DFT results

| compound | case | method | remark | aluminum-27 A-tensor principal value closest to zero [MHz] | intermediate-magnitude principal value of the ²⁷Al hyperfine tensor [MHz] | largest-magnitude principal component of A(²⁷Al) [MHz] |
|---|---|---|---|---|---|---|
| aluminum nitride | nitrogen–gallium complex (N_i–Ga_Al), charge +2, spin 1/2, about C1 symmetry, nucleus: Al with 4 N at 1.83 to 2.00 Å, 2.48 Å from the atom with the most spin | HSE | the isotropic part lacks core polarization | 21.0 | 21.5 | 36.6 |